Q: What does r2SCAN give for CrSnSbO6 [P42nm]?
A: The largest atomic moment is 2.43 μB, the magnetisation is 0.00 T and the lead of parallel spins over the best other order is -2 meV per magnetic atom.

Task: estimate the r2SCAN result for ThNiGe [P63/mmc].
Answer: volume 20.0 Å³/atom

Task: estimate the r²SCAN+rVV10 result for HgAl2GeAs4 [Pmn21].
Answer: calculated least direct gap 0.98 eV

Task: estimate the r²SCAN+rVV10 result for NaLiLa4Co2Zn2B2 [P4mm].
Answer: largest atomic moment 0.07 μB, magnetisation 0.01 T and size of the spin polarisation at Fermi level 1 %

Q: What does r²SCAN+rVV10 give for OsC3O3Cl2 [P31]?
A: The hole self-trapping energy is 0.12 eV and the depth of the self-trapped hole's level is 0.40 eV.

Task: estimate the r²SCAN+rVV10 result for MgIrIn [Fddd].
Answer: magnetic moment 0.00 μB/atom

Q: What does HSE06 give for Al2H4BC2P2O8(PO4) [P-1]?
A: The formation energy is -2.02 eV/atom.

Task: estimate the r2SCAN result for Ba2(SO4)2·H2O [P21].
Answer: density 3.97 g/cm³ and cohesive energy 4.79 eV/atom

Task: estimate the r2SCAN result for the ScAlSe3(20-1) surface [C2/m].
Answer: surface energy 0.10 J/m2

Task: estimate the r2SCAN result for LiIrAsP [P63mc].
Answer: calculated band gap 0.00 eV

Task: estimate the r²SCAN+rVV10 result for CsLa2Te3 [P63/mmc].
Answer: density 5.58 g/cm³, energy above competing phases 9 meV/atom, cohesive energy 4.57 eV/atom and states at Fermi level 0.34 per eV per atom

Q: What does r²SCAN+rVV10 give for SnSe [Imm2] (remark: with spin-orbit coupling)?
A: The energy above competing phases is 41 meV/atom.

Q: What does r2SCAN give for the LaTi3NbN5(001) surface [Pmmn]?
A: The work function is 1.63 eV.

Q: What does r2SCAN give for HfNb3O6 [R-3]?
A: The magnetic moment is 0.00 μB/atom.

Q: What does r2SCAN give for Ta2Ga2C [P-3m1]?
A: The calculated band gap is 0.00 eV.

Q: What does r²SCAN+rVV10 give for Pt2B [Cmcm]?
A: The calculated band gap is 0.00 eV.

Task: estimate the r2SCAN result for Al3ReO6 [R-3].
Answer: formation energy -2.70 eV/atom

Q: What does HSE06 give for Pb2ZrO6 [P42/mnm]?
A: The calculated band gap is 2.26 eV.

Task: estimate the r²SCAN+U+rVV10 result for copper(II) chromate [P21/m].
Answer: largest atomic moment 0.70 μB, magnetisation 0.00 T and lead of parallel spins over the best other order -28 meV per magnetic atom

Q: What does r²SCAN+rVV10 give for YAlI6 [Fdd2]?
A: The formation energy is -1.14 eV/atom.

Q: What does r²SCAN+rVV10 give for Zr3Sb4 [I-43d]?
A: The volume is 23.8 Å³/atom.

Q: What does r2SCAN give for the Lu2Ir3Al9(310) surface [Cmcm]?
A: The work function is 3.67 eV.

Q: What does r2SCAN give for Hf3Pb2CN [R3m]?
A: The volume is 19.1 Å³/atom.

Q: What does r²SCAN+rVV10 give for scheelite-type rubidium perrhenate?
A: The volume is 18.1 Å³/atom.

Q: What does r2SCAN give for CsIr2B2 [I4/mmm]?
A: The volume is 20.7 Å³/atom.

Task: estimate the BEEF-vdW result for Mg3Sn5O13 [P-1].
Answer: density 5.64 g/cm³ and energy above competing phases 45 meV/atom

Task: estimate the the study of doping limits (r²SCAN, against HSE06's band edges) result for In2GaAlAs4 [Pc].
Answer: n-type doping limit below the conduction-band bottom -0.59 eV and p-type doping limit above the valence-band top -0.65 eV

Q: What does r2SCAN give for Ta2Be17 [R-3m]?
A: The calculated band gap is 0.00 eV.

Q: What does r²SCAN+U+rVV10 give for Cr4O5F2 [P-1]?
A: The shear modulus is 92 GPa and the Young's modulus is 235 GPa.

Q: What does r2SCAN give for SCBO [I-42m]?
A: The calculated band gap is 1.48 eV.

Task: estimate the r2SCAN result for Ni5As3 [C2/c].
Answer: volume 13.2 Å³/atom

Q: What does r2SCAN give for the V7Ir(101) surface [I4/mmm]?
A: The surface energy is 3.12 J/m2.